Simulation summary

| formula | space group | case | method | remark | result |
|---|---|---|---|---|---|
| TiCoNiSi6 | P3m1 | point defect Ru_Co, 1 in 4 | PBE | - | a-axis length 3.705 Å; lattice parameter c 10.95 Å; ⟨d⟩ from the doped site to its 8 NNs 2.408 Å; ΔV_atom/V_atom 1.563 % |
| BaIn2SiGe | I4mm | point defect Ba_In^{0}, 25-atom cell, from the pure elements | PET-OMAD-S (machine-learned potential) | doubtful: it relaxed to a cell whose proportions differ from the given one's by over 8% | formation energy E_f 0.0 eV |
| Ta2WSi6 | C222 | (0 0 1) surface plane, 13.1 Å film | AM05 | - | average DOS within approximately ±0.2 eV of the Fermi level 0.589 states/eV per atom |
| HfTiV2O8 | P2 | - | PBE | - | atomic volume 12 A^3/atom |
| ScBiO3 | R3c | Pb substituting for Sc, 1 in 6 | LAK | - | calculated largest energy gap near the Fermi level 1.649 eV; calculated E_LUMO − E_HOMO 0.612 eV |
| SnBiSbTe4 | R3m | nanosheet, 1 layer | rev-vdW-DF2 | - | CBM depth below vacuum 4.5 eV |
| Y2In2AlN5 | Imm2 | - | LDA | doubtful: it includes the strain energy of another functional's geometry | formation energy -1.0 eV per atom |
| ordered W0.5Mo0.5O2 | Cmmm | (1 0 0) surface plane, 7.0 Å film | PBEsol | - | vacuum work function 5.6 eV |
| Si4GeC3 | P-43m | point defect P_Ge, 1 in 4 | PBEsol | doubtful: it includes the strain energy of another functional's geometry | substitution energy -2.5 eV |
| C14 ScOs2 | - | - | PBEsol | - | formation energy -0.4 eV per atom |
| CsCNS | Pnma | (1 0 0) surface plane, 12.3 Å film | PBE | - | calculated bandgap 4.1 eV |
| ordered Sc0.75Al0.25N | C2/m | (0 1 0) surface plane, 7.8 Å film | r²SCAN | - | surface energy 2.9 J/m² |